DFT results

Ag2CaO4 (I41/a), Ca antisite on the Ag site (Ca_Ag), Δμ from equilibrium with the host's decomposition products by r2SCAN with HSE06 band edges (remark: further charges may be stable) => formation energy with the Fermi level at midgap 2.50 eV